LDA predicts that monoclinic Zr2Ni2Ge3Si (Pm) (+5.4% shear deformation between [100] and [010]) has a mean nearest-neighbour (NN) spacing of 2.436 Å, a smallest first-neighbour distance of silicon of 2.288 Å and a d_max from Si to its first coordination shell of 2.799 Å.

r2SCAN+D3(BJ) gives monoclinic LiBiBr4 (C2/m) (remark: doubtful) a hole conductivity effective mass (directional harmonic mean) of 1.127 m_e.

optB88-vdW gives monoclinic Ti2PtPdSi4 (Pm) (-1% [010] uniaxial strain) a density of states N(E) averaged over approximately E_F ± 0.2 eV of 0.431 states/eV per atom.

LAK gives rhombohedral In2PAs (R3m) (+2% [11-20] uniaxial strain) a cell volume per atom of 28.6 Å³ per atom.

PBEsol gives hexagonal Ti2Co12P7 (P-6) a length of lattice vector a of 8.751 Å, a c-axis lattice parameter of 3.444 Å, a density of 7.413 g cm⁻³ and a mean nearest-neighbour (NN) spacing of 2.191 Å.

PBE predicts that rhombohedral CrVPt2Cd2 (R3m) (remark: not the ground state) has a cell volume per atom of 20.2 Å³ per atom.

r2SCAN predicts that Pt2PbSi (Pmc21) has a computed electronic band gap of 0.00 eV.

PBE gives cubic ReMn2Sn (Fm-3m) (remark: doubtful) a formation energy of 0.31 eV per atom.

PBE+D3(BJ) predicts that a 2D slab of Ga4N3Cl3 (uniaxial strain of +2% parallel to the shortest primitive vector) has an effective mass of electrons of 0.34 m_e.

PBE predicts that In3Al2GaP3As3 (Cm) (-3% uniaxial strain along [001]) has a cell volume per atom of 24.8 Å³ per atom.

TPSS predicts that Sr2TiNbO6 (P4/mmm) (remark: doubtful: it includes the strain energy of another functional's geometry) has a formation energy of -3.01 eV per atom.

HSE06 gives KLiTa2O6 (R3) a computed electronic band gap of 4.35 eV.

PBE+U predicts that LiCdCoF6 (C2/c) has a total magnetic moment per atom of 0.44 μB/atom.

PBE predicts that tetragonal HfZr2TiO8 (P-42m) has a computed lowest direct band-gap energy E_dir of 3.449 eV.

PBE gives rhombohedral CaPdF6 (R-3) (-2% biaxial strain parallel to (0001)) a computed lowest direct band-gap energy E_dir of 2.241 eV.

PBEsol predicts that rock-salt PbSe (+0.8% [110] uniaxial strain) has a lowest optical-branch frequency at the BZ center (negative for an imaginary mode) of 45.00 cm^-1.

PBE+U gives monoclinic Ba4Fe2O7 (P21/c) a length of lattice vector a of 7.190 Å, a lattice constant b of 5.816 Å, a c-axis lattice parameter of 11.52 Å and a β (conventional cell) of 113.7 deg.

PET-OMat-S (machine-learned potential) predicts that TiSi (Cmmm) (+1.5% uniaxial strain along [001]) (remark: without LO-TO splitting) has an ω_max(Γ) of 356 cm^-1.

PBE+D3(BJ) predicts that orthorhombic Cu3PAs (Pmm2) has a density of states N(E) averaged over approximately E_F ± 0.2 eV of 0.488 states/eV per atom.

PET-OMat-S (machine-learned potential) gives monoclinic W3Ag (P2/m) (remark: without LO-TO splitting) an ω_max(Γ) of 201 cm^-1.

MACE-MPA-0 (machine-learned potential) predicts that tetragonal HfTiO4 (P-4m2) (at 3 gigapascals) has a cell volume per atom of 10.5 Å³ per atom.

HSE06 predicts that rhombohedral LiBiTi2O6 (R3) has a computed lowest direct band-gap energy E_dir of 4.162 eV.

r2SCAN gives orthorhombic NbWMoSi6 (Imm2) (at 2 gigapascals) a length of lattice vector a of 3.210 Å, a lattice constant b of 7.914 Å, a c-axis lattice parameter of 9.675 Å, a density of 7.312 g cm⁻³, a mean nearest-neighbour (NN) spacing of 2.605 Å and a smallest first-neighbour distance of niobium of 2.648 Å.

GFN1-xTB (tight binding) predicts that monoclinic ZrGeSi4N8 (Pm) (-1.2% biaxial strain parallel to (001)) (remark: doubtful) has a hole conductivity effective mass (directional harmonic mean) of 2.228 m_e.

PBEsol gives monoclinic AgBSe2 (Cm) (at 5 gigapascals) a density of states N(E) averaged over approximately E_F ± 0.2 eV of 0.353 states/eV per atom and an average v_F of 4.060 10⁵ m/s.

PET-OMat-S (machine-learned potential) predicts that rhombohedral HfTi4C2N3 (R3m) has a Voigt–Reuss–Hill shear modulus of 163.3 GPa, a VRH-averaged elastic modulus E of 403.2 GPa, a second-order elastic constant C11 of 467.7 GPa, a second-order elastic constant C12 of 146.1 GPa, a second-order elastic constant C13 of 148.8 GPa and a second-order elastic constant C33 of 456.7 GPa.

PET-MAD-S 1.6 (machine-learned potential) gives tetragonal Ge9Si (I-4m2) (+1.2% shear deformation between [001] and [100]) a lowest optical-branch frequency at the BZ center (negative for an imaginary mode) of 59.13 cm^-1.

PBE0 gives tetragonal HfZrO4 (I-4m2) a computed lowest direct band-gap energy E_dir of 6.660 eV.

PBE gives CaGeMoO6 (P312) a lowest optical-branch frequency at the BZ center (negative for an imaginary mode) of -45.16 cm^-1.

AM05 gives tetragonal Pb2HfNbO6 (P4/mmm) a density of states N(E) averaged over approximately E_F ± 0.2 eV of 0.335 states/eV per atom.

PBEsol predicts that tetragonal Ba2PbGeO6 (P4/mmm) has a cell volume per atom of 13.8 Å³ per atom.

PBE+rVV10L predicts that orthorhombic V3Mn (Cmmm) (+2.4% [001] uniaxial strain) has a cell volume per atom of 12.6 Å³ per atom.